Simulation summary

r²SCAN+rVV10 predicts that polar orthorhombic HfO$_2$ (space group 29) with cation-site Mg at 3.12% and compensating O vacancies on 1.56% of the O sublattice (-2% biaxial strain relative to the polar phase's (111) plane, lowest-energy orientation for this phase, one Hf$_{31}$MgO$_{63}$ SQS cell) has a Mg effective coordination number of 5.6, an average bond distance of Mg to its bonded neighbors of 2.081 angstrom, a Hf effective coordination number of 6.7, an average bond distance of Hf to its bonded neighbors of 2.115 angstrom, an O effective coordination number of 3.4 and an average bond distance of O to its bonded neighbors of 2.113 angstrom.

r²SCAN+rVV10 predicts that polar orthorhombic ZrO$_2$ (space group 29) with cation-site Mg at 3.12% and compensating O vacancies on 1.56% of the O sublattice (-2% biaxial strain relative to the polar phase's (111) plane, lowest-energy orientation for this phase, one Zr$_{31}$MgO$_{63}$ SQS cell) has a Mg effective coordination number of 5.5, an average bond distance of Mg to its bonded neighbors of 2.085 angstrom, a Zr effective coordination number of 6.7, an average bond distance of Zr to its bonded neighbors of 2.130 angstrom, an O effective coordination number of 3.4 and an average bond distance of O to its bonded neighbors of 2.128 angstrom.